DFT results

β-silicon nitride (P63/m), As_Si, net spin moment: 1 μB for charge 0, 0 μB for charge -1, metastable defect configuration for charge -1 by DD-r2SCAN (remark: one charge is never the lowest (negative U); one vibration describes it poorly; such barriers missed their lab check, and real ones can be far lower) -> classical capture barrier from the configuration-coordinate curves (electron capture at charge 0) 1.60 eV, Marcus capture barrier (electron capture at charge 0) 0.36 eV, Marcus capture barrier (hole capture at charge -1) 1.24 eV
monoclinic hafnium oxide, C_O-H_i pair, O site, CN = 3 (Hf), d_avg = 2.08 Å, M = 1 μB (q = +2), 0 μB (q = +1) by HISS (remark: it has rearranged away from the named sites; one charge is never the lowest (negative U); the host also self-traps holes; such barriers missed their lab check, and real ones can be far lower) -> classical capture barrier from the configuration-coordinate curves (hole capture at charge +1) 0.69 eV, Marcus capture barrier (hole capture at charge +1) 0.68 eV
IGZO (P2/m), O_i, ordered-cation model, N↑ − N↓ equivalent to 1 μB at q = +1 and 0 μB at q = 0 by HISS (remark: such barriers missed their lab check, and real ones can be far lower) -> classical capture barrier from the configuration-coordinate curves (electron capture at charge +1) 0.20 eV, Marcus capture barrier (electron capture at charge +1) 0.27 eV, classical capture barrier from the configuration-coordinate curves (hole capture at charge 0) 0.01 eV, Marcus capture barrier (hole capture at charge 0) 0.02 eV
silicon, V_Si-H_i pair, total spin moment of 0 μB in the +1 charge state and 1 μB in the 0 charge state by HSE06 (remark: from an extrapolated curve; such barriers missed their lab check, and real ones can be far lower) -> classical capture barrier from the configuration-coordinate curves (hole capture at charge 0) 0.00 eV
α-quartz silica (P3221), As_Si, total spin moment of 1 μB in the 0 charge state and 0 μB in the -1 charge state by DD-r2SCAN (remark: one charge is never the lowest (negative U); such barriers missed their lab check, and real ones can be far lower) -> classical capture barrier from the configuration-coordinate curves (electron capture at charge 0) 0.69 eV, Marcus capture barrier (electron capture at charge 0) 0.85 eV
4H-silicon carbide, Fe_i, net spin moment: 3 μB for charge +1, 2 μB for charge 0, metastable defect configuration for charge 0 by r2SCAN (remark: from an extrapolated curve; such barriers missed their lab check, and real ones can be far lower) -> classical capture barrier from the configuration-coordinate curves (hole capture at charge 0) 0.43 eV
wurtzite GaN (P63mc), Mn on Ga's site next to a vacancy of Ga, net spin 4 μB at charge +1 and 5 μB at charge 0 by r2SCAN (remark: the spin is unsure; a lower electronic state was found; from an extrapolated curve; such barriers missed their lab check, and real ones can be far lower) -> classical capture barrier from the configuration-coordinate curves (electron capture at charge +1) 0.19 eV
α-Al2O3 (R-3c), Y on Al's site, net spin 1 μB at charge +1 and 0 μB at charge 0 by r2SCAN (remark: one charge would lose its carrier to a band; depends on the cell's size; from an extrapolated curve; such barriers missed their lab check, and real ones can be far lower) -> classical capture barrier from the configuration-coordinate curves (hole capture at charge 0) 0.16 eV, Marcus capture barrier (hole capture at charge 0) 0.16 eV